compound  space group  method  lowest zone-center optical phonon frequency (negative if imaginary) [cm⁻¹]
ZnY  Cmcm  DFT (PBEsol)  104.6